According to r2SCAN, Li2PtH2 (No. 139) has a magnetic moment per atom of 0.00 μB/atom.